Computed values

Calculations on an O atom (bonded to 3 In; to 4 In without the defect; 3.53 Å from the defect) at interstitial H (charge -1; as a hydroxyl; nearest metals Zn at 2.4 Å, Zn at 2.4 Å, Ga at 2.6 Å, In at 2.9 Å and In at 3.5 Å) in a-InGaZnO4 (low density, 5.24 g/cc) with LAK on r2SCAN geometries (remark: such values missed their lab check; a learned potential made the glass; it may ionize in a larger cell; metals trap two of the electrons, and in HSE06 such forms are almost never as stable as charge +1) yield a ¹⁷O quadrupolar coupling constant C_Q of 1.82 MHz.